Computed values

At the r²SCAN level, Nb3VSn2 [Amm2] (remark: without LO-TO splitting) shows a highest-frequency Γ mode without LO–TO splitting of 230 1/cm.